Calculated properties

Q: What does r2SCAN meta-GGA give for KNa₂LiS₂O₈ in P3?
A: The net magnetic moment μ is 0.00 μB per atom.